DFT results

InGaZnO4 (amorphous, quench rate = 270 K/ps), Zn atom (bonded to 4 O; 3.24 Å from the defect) at an O vacancy holding one H (charge +1; as H on metal; the missing O was bonded to 2 In and 2 Zn; nearest metals Zn at 2.0 Å, Zn at 2.0 Å, In at 2.1 Å, Zn at 3.2 Å and Ga at 3.3 Å) | r2SCAN (remark: such values missed their lab check; a learned potential made the glass; includes a lasting rearrangement of the glass) | QCC C_Q for Zn-67: 13.2 MHz | asymmetry parameter of the nuclear quadrupole interaction: 0.84